First-principles data

beta-GaS
functional: r2SCAN+rVV10 and r2SCAN
most intense Raman peak: 189 cm-1
percent area of the most intense Raman band: 60
Raman efficiency dS/dΩ of the most intense line: 1800 ×10⁻⁹ per cm per sr
Raman scattering efficiency integrated over the whole spectrum: 3100 ×10⁻⁹ per cm per sr
orientationally averaged clamped-ion permittivity: 5.86
measured: electronic permittivity 5.3 (hexagonal, along c)

Ag2O6TeZn2 (C2/m, #12)
functional: r²SCAN
vib. free energy (50 K): 58 meV per atom
vib. free energy (100 K): 56 meV per atom
vib. free energy (200 K): 42 meV per atom
vib. free energy (298 K): 21 meV per atom
vib. free energy (600 K): -81 meV per atom
vib. free energy (1000 K): -272 meV per atom